Computed values

## TiN(111) with 1 ML NH on the next N sites and adsorbed SOCl₂, coverage 1.08 per nm², intact
rev-vdW-DF2 results
remark: an idealized termination; at best metastable, as a reacted form is lower in r2SCAN+rVV10; a bond of the surface opens
shortest bond from adsorbate O to surface Ti: 1.90 Å

## β-Si₃N₄(0001) functionalized with NH₂ at 6.0/nm² and NH at 6.0/nm², band of the N-H stretch of hydrogen-bonded NH2 bonded to Mo and Si (one mode per cell) at the reacting site after the step Mo(CO)6 → Mo(CO)5* + CO, 1.5 nm² cell
r²SCAN+rVV10 results
remark: such values missed their lab check in r2SCAN+rVV10; the product may have lower forms; rough for a hydrogen-bonded group
anharmonic wavenumber (Morse estimate): 3147 cm-1

## zinc-blende Si₀.₅Ge₀.₅, germanium–silicon divacancy (v_Ge–v_Si), an ordered alloy, charge -2, spin 1, about Cs symmetry, nucleus: Ge with 3 Si at 2.41 to 2.44 Å, 3.41 Å from the atom with the most spin
HSE06 hybrid DFT results
remark: the isotropic part lacks core polarization
principal ⁷³Ge hyperfine value (smallest in size): -109 MHz
principal ⁷³Ge hyperfine value (middle in size): -110 MHz
principal ⁷³Ge hyperfine value (largest in size): -126 MHz

## amorphous Ga-Zn oxide (Ga:Zn = 1:2), Ga atom (bonded to 4 O; 3.26 Å from the defect) at interstitial H (charge -1; as a hydroxyl; nearest metals Zn at 2.3 Å, Zn at 2.4 Å, Ga at 2.6 Å, Ga at 2.6 Å and Ga at 2.9 Å)
r2SCAN meta-GGA results
remark: not checked against measurements; a learned potential made the glass; metals trap two of the electrons, and in HSE06 such forms are almost never as stable as charge +1; without the cell's charged background, about 0.2 eV higher per unit of positive charge; with the core hole its sign may differ
initial-state Ga 1s binding-energy shift (relative to its element's mean in the defect-free film): -0.34 eV
initial-state Ga 1s binding-energy shift (relative to the same atom without the defect): -0.10 eV

## regular Si-Si bond with added 2 F near the interface of nitrided SiO2 on Si(001), 1.2 Å into the Si from interface 1
HSE06 hybrid DFT results
remark: one site in one model
net spin moment (charge state 0): 0.00 μB

## GeSi3 (space group P-4m2), Rh on Si's site, an ordered alloy, on the 1c site with 4 Si neighbours at a mean 2.36 Å
DD-RSH-CAM results
remark: this method missed its lab check
highest stable charge: 1 e
lowest stable charge: -1 e

## one Al atom on free-standing monolayer 1T-PtSe2 with one Pt vacancy
RPBE on r²SCAN+rVV10 geometries results
remark: the same calculation in r2SCAN+rVV10 missed its lab check; a much deeper state that heals the lattice may be missing; a lower state that displaces an atom of the sheet isn't counted
binding energy (at its deepest site, against the free atom, positive if bound): 3.93 eV
energy relative to an adatom on the pristine sheet (at its deepest site): -2.49 eV

## SiH3(NMe2) adsorbed on Ge(100)-(2×1), with one OH and one H on each dimer, and every OH on the same side of the row, coverage 0.78 per nm², intact
r²SCAN+rVV10 results
remark: at best metastable, as a reacted form is lower in r2SCAN+rVV10
shortest hydrogen bond (O-H···N, from the surface's H to the acceptor): 1.73 Å
largest change in Si-N bond length on adsorption: 0.045 Å
largest change in Si-H bond length on adsorption: -0.011 Å

## diamond cubic Si (space group Fd3̄m), Au–B defect pair (Au_Si–B_Si), charge 0, spin 1, about C1 symmetry, nucleus: Si with 3 Si at 2.34 to 2.38 Å and 1 Au at 2.48 Å, 4.06 Å from the atom with the most spin
PBEsol on HSE06 geometries results
remark: the ground state is unsure; the isotropic part lacks core polarization
isotropic ²⁹Si hyperfine coupling a: -39.6 MHz
axial ²⁹Si hyperfine coupling b (A∥ = a + 2b): -8.91 MHz

## loss of one H atom from adsorbed NH₃ to the Ru(0001) surface, leaving NH₂* and H*, at a CH₂CHCHCH₂ precoverage of 2.0 per nm², 1.02 nm² cell
r²SCAN+rVV10//rev-vdW-DF2 results
remark: not checked against measurements
reaction energy (each species adsorbed separately): -0.45 eV

## non-crystalline Al₂O₃ layer over a non-crystalline InGaZnO₄ underlayer, O atom (bonded to 3 Al at 1.77 to 1.87 Å; 4.3 Å from the defect's centre; 4.6 Å into the amorphous Al2O3 from the interface) at an O vacancy (charge 0; 0.4 Å into the amorphous Al2O3 from the interface) in a stack
PBEsol ΔSCF on HSE06 geometries results
remark: atoms' shifts narrowly missed their lab check; one small model of the interface; includes a wider rearrangement of the stack
core-level O 1s binding-energy shift (relative to the same atom without the defect): -0.07 eV
initial-state part of the O 1s shift (relative to the same atom without the defect): -0.11 eV
final-state (screening) part of the O 1s shift (relative to the same atom without the defect): 0.04 eV

## a 6-atom Ir cluster on α-cristobalite SiO2(101) with 4.9 single silanols per nm², lowest form found, unreacted with the surface
DFT (PBEsol) results
remark: the same calculation in r2SCAN+rVV10 missed its lab check; may include a change of the surface itself; rests on an intact structure that is metastable against reacting with the surface; a cluster reacted with the surface in this method; the flat form isn't level
binding energy per atom against isolated adatoms (positive if bound): 2.99 eV
energy to detach one atom as an isolated adatom: 4.95 eV
energy per atom relative to the bulk metal: 3.27 eV
binding energy per atom against free atoms (positive if bound): 5.11 eV
energy to split into adsorbed clusters of 4 and 2 atoms: 5.31 eV
energy to split into adsorbed clusters of 3 and 3 atoms: 6.08 eV

## methyl-terminated OSG (SiCOH) with Me/Si ≈ 0.33 (Si₃₀C₁₀O₅₅H₃₀ cell), one He atom, at one cell's lowest site, centred 2.77 Å from the nearest atom of the undisturbed glass, closest contact He to H 2.79 Å, at rest
r²SCAN+rVV10 results
remark: the glass is a bond-switching model
harmonic wavenumber of the guest with the glass held still (highest mode): 90 cm-1

## AlSb (space group F4̄3m), CTB on (111), a rotation twin, under 3% compressive strain along the plane's normal, counting the work against that constant stress, repeated every 34 Å
r2SCAN meta-GGA results
remark: not checked against measurements; a shift away from the gap comes only from the repetition
theoretical band gap narrowing: 0.002 eV
valence band edge relative to the perfect crystal's: -0.003 eV
conduction band edge relative to the perfect crystal's: -0.005 eV

## wurtzite GaN (space group P6₃mc), K-on-Ga substitution (K_Ga), net spin 1 μB at charge -1 and 0 μB at charge -2
HSE06 hybrid DFT results
remark: from an extrapolated curve; such barriers missed their lab check, and real ones can be far lower
classical capture barrier from the configuration-coordinate curves (hole capture at charge -2): 0.59 eV

## SiCH2CHCH2 adsorbed on Si-terminated MnP-type RhSi(011) (axes b < a < c)
RPBE//rev-vdW-DF2 results
remark: the same calculation in rev-vdW-DF2 missed its lab check
formation energy (against CH4(g), SiH4(g) and H2(g)): 2.65 eV

## amorphous InGaZnO₄ generated with a cooling rate of 270 K/ps, In atom (neighbours O at 2.09, 2.10, 2.15, 2.18 and 2.27 Å; nearest metal Ga at 3.15 Å; 2.42 Å from the defect) at an O vacancy (charge +1; the missing O was bonded to 2 In and 2 Zn; nearest metals Zn at 1.8 Å, In at 2.0 Å, Zn at 2.1 Å, In at 2.4 Å and Ga at 3.4 Å)
LAK on r²SCAN geometries results
remark: a learned potential made the glass; it may ionize in a larger cell; this form is never the stable one in HSE06
net s spin on the atom (in its PAW sphere): 0.006 electrons
net p spin on the atom (in its PAW sphere): 0.000 electrons
net d spin on the atom (in its PAW sphere): 0.002 electrons

## SiH(OH)₂–OSiH₃ + HF₂⁻ reaction in water (Si–O cleavage, cluster model of HSQ), 3 further explicit waters, etchant at 1 mol/L, associative path
ωB97M-V/C-PCM//B3LYP-D4 results
remark: this method missed its lab check; the change with temperature is unreliable
log10 of the Eyring rate per bond in s⁻¹ (80 °C, 1 mol/L of etchant): 5.3

## gaseous Si(NH2)(NMe2)2⁻, singlet, anion of: amidobis(dimethylamido)silicon
ωB97X-D3(BJ) results
shortest Si-N distance (center to ligand): 1.812 Å
longest Si-N distance (center to ligand): 1.842 Å
smallest N-Si-N angle: 95 degrees
largest N-Si-N angle: 106 degrees

## CH₃C(N)(O)N* → CH₃C(N)N* + O* on Cu(111)
optB88-vdW//rev-vdW-DF2 results
remark: not checked against measurements
reaction energy (each species adsorbed separately): -1.22 eV

## C₂H₄O₂S (solvent: water), singlet, protonated at carboxyl O and thiol S; ligand, in any protonation state: thioglycolate
B3LYP-D4/C-PCM with 12 explicit outer waters results
mean number of hydrogen bonds donated to the outer waters: 1
mean number of hydrogen bonds accepted from the outer waters: 3

## 4-atom Ru cluster on the bare m-HfO₂(1̄11) surface, unreacted with the surface
r²SCAN+rVV10 results
remark: this method missed its lab check
energy of the heaped or upright form less the flat-lying form: 0.17 eV

## gas-phase EI fragmentation pathway HfH₂Cl + e⁻ → HfH₂ + Cl⁺ + 2e⁻
r²SCAN-D4//ωB97X-D3(BJ) results
remark: not checked against measurements
thermochemical threshold energy at 0 K: 18.58 eV

## orthorhombic (oIII, Pca2_1) Hf₀.₇₅Zr₀.₂₅O₂ with 6.25% of its oxygen sites left vacant without charge compensation, stress-free, one quasi-random Hf24Zr8O60 cell
r²SCAN+rVV10 results
mean Bader charge of Hf: 2.64 e
mean Bader charge of Zr: 2.32 e
mean Bader charge of O: -1.37 e